DFT results

When an O atom (bonded to 1 In, 1 Ga and 2 Zn; 3.09 Å from the defect) at an O vacancy (charge +2; the missing O was bonded to 3 In; nearest metals In at 2.3 Å, In at 2.5 Å, In at 2.7 Å, In at 3.2 Å and Ga at 3.5 Å) in amorphous InGaZnO4 (cooled at 270 K/ps) is calculated with LAK on r2SCAN geometries (remark: such values missed their lab check; a learned potential made the glass), the ¹⁷O C_Q is -3.12 MHz.